Calculated properties

Crystal; Space group; Case; Functional; Direction-averaged hole mass from HSE06 [m_0]
BaS3 (barium trisulfide); P-42_1m; carriers: holes; HSE06 with spin-orbit coupling where it matters, averaged at 300 K, over all directions; 1.63
InGeSe; R-3m; -; HSE06 with spin-orbit coupling where it matters, averaged at 300 K, over all directions; 0.22
BiSbTeSe2; R3m; -; HSE06 with spin-orbit coupling where it matters, averaged at 300 K, over all directions; 0.16
Bi3SbO7; Cmcm; carriers: both; HSE06 with spin-orbit coupling where it matters, averaged at 300 K, over all directions; 2.18
AgAsO2; Pbca; carriers: holes; HSE06 with spin-orbit coupling where it matters, averaged at 300 K, over all directions; 5.89
Ba3Ga3TaSi2O14 (BTGS); P321; carriers: holes; HSE06 with spin-orbit coupling where it matters, averaged at 300 K, over all directions; 4.80
CdInAsS; R3m; -; HSE06 with spin-orbit coupling where it matters, averaged at 300 K, over all directions; 0.26
CuInSeS; I2_12_12_1; -; HSE06 with spin-orbit coupling where it matters, averaged at 300 K, over all directions; 0.89
Zn3WN4; Pmn2_1; -; HSE06 with spin-orbit coupling where it matters, averaged at 300 K, over all directions; 1.34
SrCa2CdO4; Cmmm; -; HSE06 with spin-orbit coupling where it matters, averaged at 300 K, over all directions; 1.25
InGeS; R-3m; -; HSE06 with spin-orbit coupling where it matters, averaged at 300 K, over all directions; 0.32
calcite-type gallium borate; -; -; HSE06 with spin-orbit coupling where it matters, averaged at 300 K, over all directions; 2.33